Simulation summary

Q: What does HSE06-D3(BJ)//r2SCAN+rVV10 give for the etch reaction LaF3(s) + 3 Hacnac(g) → La(acnac)3(g) + 3 HF(g) (acnac = 4-iminopent-2-en-2-olate) of LaF3 in its bulk form in P-3c1 (remark: only r2SCAN+rVV10 has a lab check's verdict)?
A: The overall reaction energy, normalized per atom removed is 4.72 eV.

Q: What does rev-vdW-DF2//r2SCAN+rVV10 give for the etch reaction 1/2 Fe2O3(s) + 3 CH3OH(g) → Fe(OCH3)3(g) + 1.5 H2O(g) of Fe2O3 in its bulk form in R-3c (remark: only r2SCAN+rVV10 has a lab check's verdict)?
A: The overall reaction energy, normalized per atom removed is 1.75 eV.

Task: estimate the r2SCAN+rVV10 result for the reaction La* + 3 Cl* + 2 HNMe2(g) → La vacancy + LaCl(NMe2)2(g) + 2 HCl(g) at a top La atom (originally bonded to 8 Cl) on LaCl3 (10-10) surface (1.96 nm² cell) (remark: this method missed its lab check on which materials etch).
Answer: overall reaction energy, normalized per atom removed 7.68 eV

Q: What does r2SCAN+rVV10 give for the reaction Cu* + Cl* + HBr(g) → Cu vacancy + CuBr(g) + HCl(g) at a top Cu atom (originally bonded to 3 Cl) on CuCl (110) surface (1.60 nm² cell) (remark: this method missed its lab check on which materials etch; the whole slab distorted, so it may not be the real surface)?
A: The overall reaction energy, normalized per atom removed is 2.82 eV.